Computed values

amorphous In-Ga-Zn oxide (In:Ga:Zn = 2:1:1), Zn atom (bonded to 4 O; 3.81 Å from the defect) at an O vacancy (charge 0; the missing O was bonded to 3 In and 1 Zn; nearest metals Zn at 1.5 Å, In at 2.1 Å, In at 2.1 Å, In at 2.6 Å and In at 3.5 Å); HSE06 on r2SCAN geometries (remark: such values missed their lab check; a learned potential made the glass; it may ionize in a larger cell); C_Q (e²qQ/h) of ⁶⁷Zn 21.5 MHz
hexagonal WC (P6̄m2), point defect Bᵢ, ground-state site, B–C coordination number 3, boron uptake from B₂H₆ with H₂ evolution; RPBE on rescaled r2SCAN geometries (remark: not checked against measurements); E_sol (no ZPE) 1.00 eV; solution energy with zero-point vibrational energy (ZPVE) evaluated at the r2SCAN level 0.70 eV